Compound; Case; Theory; Remark; Initial-state O 1s core-level shift (CLS) from the mean O binding energy in the defect-free film [eV]; O 1s binding energy shift in the initial-state approximation, relative to the same atom without the defect [eV]
amorphous InGaZnO4 cooled from the melt at 270 K/ps; "O atom (bonded to 1 In and 2 Ga; 2.64 Å from the defect) at an O vacancy (charge 0; the missing O was bonded to 2 In and 1 Ga; nearest metals Ga at 1.7 Å, In at 2.0 Å, In at 2.5 Å, Zn at 2.9 Å and In at 3.0 Å)"; DFT-r2SCAN; "not checked against measurements; a learned potential made the glass; with the core hole its sign may differ"; 0.10; 0.17